Simulation summary

We ran RPBE ΔSCF on r²SCAN+rVV10 geometries on a surface Ru atom (bonded to O and 9 Ru, and to C of the adsorbate; 1.1 Å below the adsorbate-free surface's top heavy atom; one of 2 alike) beside intact adsorbed CF2 on O-precovered Ru(0001) (0.25 ML, hcp sites, 2×2) (coverage 0.99 × 10¹⁴ cm⁻²) (remark: its lab check passed, but had no case like this; at best metastable, as a reacted form is lower) and found that its core-level Ru 3d5/2 binding energy (from the Fermi level, calibrated to one measured line) is 280.07 eV and its core-level Ru 3d5/2 binding-energy shift (relative to the substrate's own line) is 0.08 eV.